Simulation summary

According to TASK, Ge₃Si₃N₈ (P6̄, #174) has a median energy of the optical transitions of 11.10 eV.
At the DFT-PBEsol level, MoCrF₆ (R3̄, #148) shows a density of states within about 0.4 eV of the Fermi level of 0.119 states/eV per atom, a spin polarisation near the Fermi level of 95.35 % and a largest spin moment on one atom of 2.699 μB.